Calculated properties

| formula | functional | remark | hop frequency per pathway along the bottom of the step at 25 °C [s⁻¹] | hop frequency per pathway along the bottom of the step at 100 °C [s⁻¹] | hop frequency per pathway along the bottom of the step at 250 °C [s⁻¹] | hop frequency per pathway along the bottom of the step at 400 °C [s⁻¹] |
|---|---|---|---|---|---|---|
| single Ru atom adsorbed at a close-packed step of Rh(100) | transition-state theory on PBEsol | the same calculation in r2SCAN+rVV10 missed its lab check on barriers; functionals disagree on its spin | 0.00072 | 1.1 | 5000 | 520000 |
| single Cu adatom at a B-type step on Cu(111) with W in every other edge site | transition-state theory on PBEsol | the same calculation in r2SCAN+rVV10 missed its lab check on barriers; the adatom is partly embedded, or the surface buckles under it; the added element's arrangement is assumed | 1700 | 130000 | 1.8e+07 | 2.8e+08 |